{"formula": "fcc Ag symmetric tilt Σ5 (310)/[001] GB with S solute", "case": "substituting for Ag on the boundary plane, one solute atom per 1.07 nm²", "xc": "r2SCAN meta-GGA", "remark": "this method missed its lab check", "E_seg relative to a substitutional site in bulk Ag (negative if bound) [eV]": -0.41}